Calculated properties

compound & space group & case & functional & remark & result \\
\hline
NiPd$_2$CoGe$_4$ & Pm, #6 & - & DFT (LDA) & - & density of states N(E) averaged over approximately E$_F$ ± 0.2 eV 0.314 states/eV per atom \\
AlAgTi$_2$ & P4/mmm, #123 & lattice fixed to that of Ti$_2$RuAl & DFT-PBE & - & density of states N(E) averaged over approximately E$_F$ ± 0.2 eV 1.158 states/eV per atom; Fermi-surface average of v$_F$ 1.754 10⁵ m/s; intraband plasma frequency ω$_p$ (isotropic average) 2.875 eV; in-plane Drude plasma frequency 3.143 eV; Drude plasma energy ħω_p along the c axis 2.246 eV; ρ$_{0λ}$ averaged over transport directions 13.17 10⁻¹⁶ Ω m² \\
ordered MnGa$_{0.5}$Al$_{0.5}$Sn & P4mm, #99 & - & DFT-PBEsol & - & density of states N(E) averaged over approximately E$_F$ ± 0.2 eV 0.551 states/eV per atom; spin polarization P close to the Fermi level -2.79 %; maximum local spin moment 2.213 Bohr magnetons \\
diiron trisulfide & R$\bar{3}$c, #167 & - & DFT (LDA) & doubtful & density of states N(E) averaged over approximately E$_F$ ± 0.2 eV 0.364 states/eV per atom \\
cobalt tetraphosphide & Immm, #71 & at p = 6 GPa & PW91 & - & density of states N(E) averaged over approximately E$_F$ ± 0.2 eV 0.500 states/eV per atom \\
Sn$_2$NaAs$_2$ & R$\bar{3}$m, #166 & +0.5% biaxial strain parallel to (0001) & DFT-PBEsol & - & density of states N(E) averaged over approximately E$_F$ ± 0.2 eV 0.328 states/eV per atom; energy relative to the unstrained structure 0.421 meV atom⁻¹; mean in-plane stress (negative in compression) 0.516 GPa \\
FeBi$_2$RuO$_6$ & R3, #146 & - & DFT-PBE & - & density of states N(E) averaged over approximately E$_F$ ± 0.2 eV 0.614 states/eV per atom; spin polarization P close to the Fermi level 36.54 %; maximum local spin moment 3.437 Bohr magnetons \\
GaTlSb$_2$ & P4/mmm, #123 & - & DFT-PBEsol & - & density of states N(E) averaged over approximately E$_F$ ± 0.2 eV 0.488 states/eV per atom \\